Calculated properties

With DFT-PBEsol, we obtain for orthorhombic Al₂BAs₂Sb (Imm2) a formation energy of -0.10 eV/atom.

Calculations on hexagonal SrSb (P6₃/mmc) with DFT-PBEsol yield a formation energy of -0.95 eV/atom.